DFT results

Crystal, Space group, experiment, Functional, Result
MAX-phase Zr₂InN, -, density = 7.53 g/cm³ (theoretical density from lattice parameters), r2SCAN, density 7.40 g/cc; energy relative to the most stable decomposition products -18 meV/atom; E_coh 5.87 eV atom⁻¹; density of states at the Fermi level 0.40 per eV per atom
Ru₃SeS₅, "Pmn2₁, no. 31", -, r2SCAN, V/N 15.9 Å3/atom